Computed values

Crystal; Symmetry; System; Theory; Remark; Result
ordered Mg0.25Zn0.75S; P-43m; sulfur vacancy defect (VS); r2SCAN with HSE06 band edges; -; "transition level above valence band (+2/0) 1.89 eV; transition level below conduction band (+2/0) 1.68 eV; transition level above valence band (0/-1) 3.07 eV; transition level below conduction band (0/-1) 0.50 eV; transition level above valence band (-1/-2) 3.46 eV; transition level below conduction band (-1/-2) 0.11 eV"
CuFe2InSe4(112) slab; I-42m; top layer 3 Se, then Se, from the bulk band edges; HSE06; -; ionization potential 6.3 eV
F4Ir(010) slab; Fdd2; top layer half a plane of F, then half a plane of F and Ir, from the bulk band edges; r²SCAN; -; ionization potential 8.2 eV
CdSe; P6_3mc; substitutional gadolinium on the cadmium site (GdCd), on the 2a site, fractional coordinates 0, 0, 0; HSE06; 4f levels left out; "transition level above valence band (+1/0) 1.54 eV; transition level below conduction band (+1/0) 0.02 eV"
hexagonal BN; -; diffusion of interstitial phosphorus, charge state +1, unpaired electrons: 2; r²SCAN; -; migration barrier (within the (0 0 1) plane) 0.11 eV
C2Ca(110) slab; I4/mmm; top layer C2Ca, then C2Ca; r²SCAN; -; surface energy 0.5 J/m²
geikielite (MgTiO3); R-3; (01-12) surface, ending in O over O and MgTi, from the bulk band edges; HSE06; -; electron affinity 2.3 eV
C12H12Br2N2Zn; P-1; (10-1) surface, ending in Br (out of H2Br2) over H (out of CH), H, ZnBr (out of ZnCBr), C (out of C2H), half a plane of C2H2, N, CH (out of C2H), N, C (out of ZnCBr), C (out of CH), CH3, CH, C, C2H, CH2, C, H2Br (out of H2Br2) and C, from the bulk band edges; HSE06; -; ionization potential 8.8 eV
Cu2GaAlTe4; I-4; Te vacancy; HSE06; -; "transition level above valence band (+2/0) 0.04 eV; transition level below conduction band (+2/0) 1.55 eV; transition level above valence band (0/-2) 1.06 eV; transition level below conduction band (0/-2) 0.53 eV"
cassiterite (O2Sn); -; aluminum-nitrogen pair (AlSn–NO); HSE06; -; "metastable transition level above valence band (+2/+1) 1.76 eV; metastable transition level below conduction band (+2/+1) 1.08 eV"
NaSr3NbO6; R-3c; (11-20) surface, ending in 2 Sr over 2 O, from the bulk band edges; HSE06; -; electron affinity -0.4 eV
AgSr2Zn7(112) slab; P-4m2; top layer 2 Zn, then Sr2AgZn3; r²SCAN; -; outer atoms move out from slab middle (Zn) -0.21 Å
spinel ZnIn2O4; Fd-3m; O vacancy; r2SCAN with HSE06 band edges; further charges may be stable; emission width at 300 K (hole capture at charge +1) 0.51 eV
chalcopyrite GeMgSb2; -; germanium on the antimony site (GeSb), at the defect's most favorable μ limit; r2SCAN+rVV10 with HSE06 band edges; -; "formation energy with Fermi level at valence band top (charge 0) 1.09 eV; formation energy with Fermi level at valence band top (charge -1) 1.11 eV"
CuSi64; R-3m; (10-11) surface, ending in 8 Si over 8 Si, 8 Si, 8 Si and Cu; r²SCAN; -; surface energy 1.4 J/m²
O8P2SrZr(011) slab; P-1; top layer O, then 2 O, from the bulk band edges; r²SCAN; -; electron affinity 3.0 eV
Mg4O9Sb2; P-3c1; self-trapped hole polaron; r²SCAN; -; "trapping energy 0.73 eV; level above valence band 1.95 eV; distortion energy 1.22 eV; hopping barrier 0.26 eV"
Ba3In2P4; C2/c; phosphorus vacancy defect (VP), 8f site at (0.16, 0.09, 0.57); r2SCAN+rVV10 with HSE06 band edges; -; "transition level above valence band (+3/+2) 0.02 eV; transition level below conduction band (+3/+2) 1.80 eV; transition level above valence band (+2/+1) 0.05 eV; transition level below conduction band (+2/+1) 1.77 eV; transition level above valence band (+1/0) 0.94 eV; transition level below conduction band (+1/0) 0.88 eV"
RuSi2(001) slab; Cmce; top layer half a plane of Si, then Ru, from the bulk band edges; r²SCAN; -; electron affinity 3.6 eV
zincblende GaP; -; diffusion of interstitial germanium, charge state +2; r²SCAN; -; migration barrier (in all three dimensions) 1.28 eV
Ni3O4(111) slab; Cmmm; top layer Ni, then O, from the bulk band edges; r2SCAN+U; -; ionization potential 5.7 eV
HfO2; Pca21; neutral Hf vacancy, Hf-rich; r²SCAN; -; formation energy 15.8 eV
ordered In0.5Al0.5N(101) slab; I-42d; top layer half a plane of N, then In, from the bulk band edges; r²SCAN; -; ionization potential 4.8 eV
CaGaO(BO3); Ccc2; N on O's site, site 8d at 0.2 0.36 0.32; DD-RSH-CAM; -; "transition level above valence band (+3/+2) 2.05 eV; transition level below conduction band (+3/+2) 6.30 eV; transition level above valence band (0/-1) 4.96 eV; transition level below conduction band (0/-1) 3.39 eV"
ordered Mg0.75Zn0.25Br2; R-3m; -; r2SCAN+rVV10; -; "exfoliation energy 12.0 meV/Å²; exfoliation energy 50 meV/atom; layer ionisation energy 7.63 eV; layer electron affinity 3.39 eV"
GaHfRh4Zn2(100) slab; P4/mmm; top layer HfRh2Zn, then Rh2ZnGa; r²SCAN; -; work function 4.5 eV
Ag2InMg(100) slab; Fm-3m; top layer half a plane of Ag, then MgIn; r²SCAN; -; outer atoms move out from slab middle (Ag) -0.35 Å
BiIn3Te6; P21/m; Sn on Bi's site, in the growth that favours it most; r2SCAN+rVV10 with HSE06 band edges; further charges may be stable; formation energy with Fermi level in mid gap -0.13 eV
Ba4CuPd; P2/m; -; r2SCAN+rVV10; -; formation energy -0.2 eV per atom
diamond-cubic Ge; Fd-3m; vacancy-hydrogen pair (Vac_{Ge}–H_{i}); HSE06; shallow levels aren't counted; "highest stable charge 0 e; lowest stable charge -3 e"
argyrodite-type Ag7S6Ta; Pc; substitutional titanium on the tantalum site (TiTa), at the defect's most favorable μ limit; r2SCAN with HSE06 band edges; -; "formation energy with Fermi level at valence band top (charge +1) 1.23 eV; formation energy with Fermi level at valence band top (charge 0) 0.78 eV; formation energy with Fermi level at valence band top (charge -1) 0.87 eV"
HfTiO4; P2/c; (010) surface, ending in 2 O over Hf, from the bulk band edges; r²SCAN; -; ionization potential 8.3 eV